Simulation summary

1. La2PbI2 (space group P-3m1): rVV10 bulk modulus 24 GPa
2. ordered Hf0.5Zr2.5In2 (space group P4/mmm): PET-OMat-S (machine-learned potential) bulk modulus 91 GPa